Calculated properties

When the reaction C2H2(g) → C2H2* (addition to dangling bonds; one C atom bonds to each site) at two neighbouring rebonded atoms at a step's foot (bare Si and bare Si) on clean silicon (001) 2×1 surface with SB steps of the rebonded type (lateral cell area of 4.73 nm²) is calculated with transition-state theory on rev-vdW-DF2//r2SCAN+rVV10 (remark: r2SCAN+rVV10 missed its lab check on barriers; a barrierless path may exist; a higher saddle may lie on the way; a lower path may exist; a structure isn't fully relaxed; its electronic state is in doubt; the saddle may be that of another motion; the steps were kept buckled, though a level form with spins is lower in some methods; the surface has already gained unpaired spins), the log10 of the rate constant of crossing the barrier in s⁻¹ (from the adsorbed state, 400 °C) is -0.7, the log10 of the rate constant of crossing the barrier in s⁻¹ (from the adsorbed state, 600 °C) is 2.9, the log10 of the rate constant of crossing the barrier in s⁻¹ (from the adsorbed state, 800 °C) is 5.1 and the log10 of the rate constant of crossing the barrier in s⁻¹ (from the adsorbed state, 1000 °C) is 6.7.

When the etch step *RuCl + *Cl → RuCl2(g) (the Ru is an adatom, and takes Cl from the terrace) on Ru(10-10) with a terrace Cl coverage of 1.1 nm⁻² (A = 0.92 nm² per surface cell) is calculated with transition-state theory on r2SCAN+rVV10 (remark: not checked against measurements; r2SCAN+rVV10's magnetism here may be an artefact; the products lie above the transition state; the saddle may be that of another motion), the log10 of the rate constant of crossing the barrier in s⁻¹ (25 °C) is 5.1, the log10 of the rate constant of crossing the barrier in s⁻¹ (250 °C) is 8.4 and the log10 of the rate constant of crossing the barrier in s⁻¹ (600 °C) is 10.1.

We ran transition-state theory on rev-vdW-DF2//r2SCAN+rVV10 on the reaction N-H* + SnMe(NMe2)3 → N-SnMe(NMe2)2* + HNMe2 (first ligand exchange) on β-Si3N4(0001) with 6.0 NH2 and 6.0 NH per nm² (1.50 nm² cell) (remark: r2SCAN+rVV10 missed its lab check on barriers) and found that its log10 of the rate constant of crossing the barrier in s⁻¹ (from the adsorbed state, 100 °C) is 2.4, its log10 of the rate constant of crossing the barrier in s⁻¹ (from the adsorbed state, 200 °C) is 4.4, its log10 of the rate constant of crossing the barrier in s⁻¹ (from the adsorbed state, 300 °C) is 5.7 and its log10 of the rate constant of crossing the barrier in s⁻¹ (from the adsorbed state, 400 °C) is 6.6.

When the reaction O-H* + O-Pd(acac)* → (O)2Pd* + Hacac (later ligand exchange; following O-H* + Pd(acac)2 → O-Pd(acac)* + Hacac; the grafted Pd is bonded to one O and one OH of the surface) on OH-terminated amorphous SiO2 (4.1 OH nm⁻²) (lateral cell size 1.45 nm²) is calculated with transition-state theory on r2SCAN+rVV10 (remark: this method missed its lab check on barriers; may be largely strain; one patch of a glass that a learned potential made; the products lie above the transition state), the log10 of the rate constant of crossing the barrier in s⁻¹ (from the start of the path, 100 °C) is -0.3, the log10 of the rate constant of crossing the barrier in s⁻¹ (from the start of the path, 200 °C) is 2.5, the log10 of the rate constant of crossing the barrier in s⁻¹ (from the start of the path, 300 °C) is 4.3 and the log10 of the rate constant of crossing the barrier in s⁻¹ (from the start of the path, 400 °C) is 5.5.

When the reaction BCl* → B* + Cl* (decomposition of an adsorbed fragment; the group's Cl moves to a surface Ge atom that is two bonds from its site) bridging the two atoms of one dimer (Ge and Ge) on Si(001)-2×1 slab with Ge as its top layer and no other adsorbates (lateral cell size 2.36 nm²) is calculated with transition-state theory on r2SCAN+rVV10 (remark: this method missed its lab check on barriers; a state with two lone dangling bonds may have a lower, spin-polarized form; the reference surface isn't in its lowest form), the log10 of the rate constant of crossing the barrier in s⁻¹ (400 °C) is 1.5, the log10 of the rate constant of crossing the barrier in s⁻¹ (600 °C) is 3.9, the log10 of the rate constant of crossing the barrier in s⁻¹ (800 °C) is 5.5 and the log10 of the rate constant of crossing the barrier in s⁻¹ (1000 °C) is 6.5.

When the reaction CCTBA → CO* + C11H10Co2O5* (dissociative adsorption) on adsorbate-free Co(0001) (lateral cell area of 0.84 nm²) is calculated with transition-state theory on rev-vdW-DF2//r2SCAN+rVV10 (remark: r2SCAN+rVV10 missed its lab check on barriers; crowded by its periodic images), the log10 of the rate constant of crossing the barrier in s⁻¹ (from the adsorbed state, 100 °C) is 6.9, the log10 of the rate constant of crossing the barrier in s⁻¹ (from the adsorbed state, 200 °C) is 8.2, the log10 of the rate constant of crossing the barrier in s⁻¹ (from the adsorbed state, 300 °C) is 9.1 and the log10 of the rate constant of crossing the barrier in s⁻¹ (from the adsorbed state, 400 °C) is 9.7.

We ran transition-state theory on ωB97M-V//r2SCAN+rVV10 on the reaction Ge-H* + MgCp2 → Ge-Mg(C5H5)* + CpH (ligand exchange on a hydrogen-ended surface) on H-terminated Ge(100)-(2×1) with one H per dimer atom (lateral cell area of 1.28 nm²) (remark: not checked against measurements) and found that its log10 of the rate constant of crossing the barrier in s⁻¹ (from the adsorbed state, 100 °C) is -5.9, its log10 of the rate constant of crossing the barrier in s⁻¹ (from the adsorbed state, 200 °C) is -1.9, its log10 of the rate constant of crossing the barrier in s⁻¹ (from the adsorbed state, 300 °C) is 0.7 and its log10 of the rate constant of crossing the barrier in s⁻¹ (from the adsorbed state, 400 °C) is 2.6.

When the reaction B2H6 → H* + B2H5* (dissociative adsorption) on unpassivated TiN(100) surface (lateral cell area of 1.16 nm²) is calculated with transition-state theory on rev-vdW-DF2//r2SCAN+rVV10 (remark: r2SCAN+rVV10 missed its lab check on barriers; a lower path may exist), the log10 of the rate constant of crossing the barrier in s⁻¹ (from the adsorbed state, 300 °C) is -0.5 and the log10 of the rate constant of crossing the barrier in s⁻¹ (from the adsorbed state, 400 °C) is 1.6.

We ran transition-state theory on r2SCAN+rVV10 on the reaction C2H5* + H* → C2H6(g) (recombinative desorption) at two neighbouring top atoms (In-C2H5 and In-H) on InN(0001) surface with spectator H adatoms away from the reaction site (H-covered to 0.75 monolayer, 1.30 nm² periodic surface cell) (remark: this method missed its lab check on barriers) and found that its log10 of the rate constant of crossing the barrier in s⁻¹ (400 °C) is 0.4, its log10 of the rate constant of crossing the barrier in s⁻¹ (550 °C) is 2.8 and its log10 of the rate constant of crossing the barrier in s⁻¹ (700 °C) is 4.4.

We ran transition-state theory on r2SCAN+rVV10 on the reaction Ga(C2H5)3(g) → Ga(C2H5)2* + C2H5* (dissociative adsorption; Ga(C2H5)2 goes to the As atom and C2H5 to the Ga atom) at two bonded surface atoms (bare Ga and bare As) on (2×2) reconstruction of clean GaAs(111)A (lateral cell area of 1.66 nm²) (remark: this method missed its lab check on barriers) and found that its log10 of the rate constant of crossing the barrier in s⁻¹ (from the adsorbed state, 400 °C) is 11.3, its log10 of the rate constant of crossing the barrier in s⁻¹ (from the adsorbed state, 550 °C) is 11.4 and its log10 of the rate constant of crossing the barrier in s⁻¹ (from the adsorbed state, 700 °C) is 11.5.

When the reaction OH* + EtOH → OEt* + H2O (surface group's replacement) on hydroxylated beta-Ga2O3 (010) surface with 5.8 terminal and 5.8 bridging OH groups per square nanometre (lateral cell area of 1.37 nm²) is calculated with transition-state theory on HSE06-D3(BJ)//r2SCAN+rVV10 (remark: not checked against measurements; the barrier may be largely the molecule's release from another site; the products lie above the transition state), the log10 of the rate constant of crossing the barrier in s⁻¹ (from the adsorbed state, 300 °C) is 7.8 and the log10 of the rate constant of crossing the barrier in s⁻¹ (from the adsorbed state, 400 °C) is 8.5.

We ran transition-state theory on HSE06-D3(BJ)//r2SCAN+rVV10 on the reaction O-H* + GeH4 → O-GeH3* + H2 (first ligand exchange) on hydroxylated α-Al2O3(0001), with 15.3 bridging OH per nm² (lateral cell size 1.37 nm²) (remark: r2SCAN+rVV10 missed its lab check on barriers) and found that its log10 of the rate constant of crossing the barrier in s⁻¹ (from the adsorbed state, 300 °C) is -6.8 and its log10 of the rate constant of crossing the barrier in s⁻¹ (from the adsorbed state, 400 °C) is -4.2.

When the ligand transfer F* + B(CH3)3 → CH3* + BF(CH3)2, which hands CH3 to a top In atom (originally bonded to 6 F) on InF3(01-12) surface (A = 1.17 nm² per surface cell) is calculated with transition-state theory on r2SCAN+rVV10 (remark: this method missed its lab check on barriers; the products lie above the transition state), the log10 of the rate constant of crossing the barrier in s⁻¹ (from the adsorbed state, 150 °C) is 11.8, the log10 of the rate constant of crossing the barrier in s⁻¹ (from the adsorbed state, 250 °C) is 12.0 and the log10 of the rate constant of crossing the barrier in s⁻¹ (from the adsorbed state, 350 °C) is 12.2.

We ran transition-state theory on ωB97M-V//r2SCAN+rVV10 on the reaction AsH2C(CH3)3(g) + Cl* → AsHC(CH3)3* + HCl(g) (exchange with a surface group; the molecule's H atom bonds to the surface group's Cl atom, and the rest of the molecule stays on the surface) at a surface In atom on otherwise clean InP(111)A-2×2 (H on an adjacent P, 1.80 nm² surface cell) (remark: not checked against measurements; the products lie above the transition state) and found that its log10 of the rate constant of crossing the barrier in s⁻¹ (from the adsorbed state, 400 °C) is 1.3, its log10 of the rate constant of crossing the barrier in s⁻¹ (from the adsorbed state, 550 °C) is 3.4 and its log10 of the rate constant of crossing the barrier in s⁻¹ (from the adsorbed state, 700 °C) is 4.9.

When the ligand transfer F* + Zn(C2H5)2 → C2H5* + ZnF(C2H5), which hands C2H5 to a top Al atom (originally bonded to 5 F) on α-AlF3(01-12) at its fivefold site (1.92 nm² cell) is calculated with transition-state theory on ωB97M-V//r2SCAN+rVV10 (remark: r2SCAN+rVV10 missed its lab check on barriers; a lower path may exist; the products lie above the transition state), the log10 of the rate constant of crossing the barrier in s⁻¹ (from the adsorbed state, 150 °C) is 4.7, the log10 of the rate constant of crossing the barrier in s⁻¹ (from the adsorbed state, 250 °C) is 6.1 and the log10 of the rate constant of crossing the barrier in s⁻¹ (from the adsorbed state, 350 °C) is 7.1.

When the reaction O-H* + O-SiH2I* → (O)2SiH2* + HI (later ligand exchange; following O-H* + SiH2I2 → O-SiH2I* + HI; the grafted Si is bonded to one O of the surface) on amorphous InGaZnO4 surface with an OH density of 6.9 nm⁻² (lateral cell area of 1.16 nm²) is calculated with transition-state theory on RPBE//r2SCAN+rVV10 (remark: r2SCAN+rVV10 missed its lab check on barriers; one patch of a glass that a learned potential made; the forward barrier counts from a state in which a bond has already changed; the saddle may be that of another motion; this method's largest rise lies between other states), the log10 of the rate constant of crossing the barrier in s⁻¹ (from an intermediate, 100 °C) is 10.6, the log10 of the rate constant of crossing the barrier in s⁻¹ (from an intermediate, 200 °C) is 11.1, the log10 of the rate constant of crossing the barrier in s⁻¹ (from an intermediate, 300 °C) is 11.4 and the log10 of the rate constant of crossing the barrier in s⁻¹ (from an intermediate, 400 °C) is 11.7.